{"formula": "fluorinated monoclinic HfO2(-111) with a surface F density of 18.3 × 10¹⁴ cm⁻²", "case": "C atom (bonded to 2 H, O and C; C-O 1.46 Å, C-C 1.50 Å) of intact adsorbed Si(OEt)4, θ = 0.76 nm⁻²", "xc": "HSE06 ΔSCF on r²SCAN+rVV10 geometries", "remark": "its lab check passed, but had no case like this; the surface is metastable, as it has a lower form; a bond of the surface opens", "C 1s BE (vs. E_vac of the adsorbate-free surface, one-point calibration to experiment) [eV]": 292.97}
{"formula": "clean Al(111) surface", "case": "C atom (in CH2O; bonded to 2 H and O, and to Al of the surface) of the adsorbed product of the step OMe* → H2C=O* + H* (earlier: OMe is adsorbed alone), θ = 0.91 nm⁻²", "xc": "RPBE ΔSCF on r²SCAN+rVV10 geometries", "remark": "its lab check passed, but had no case like this; the product may have lower forms", "C 1s core-level binding energy relative to E_F (calibrated against one experimental peak) [eV]": 284.85}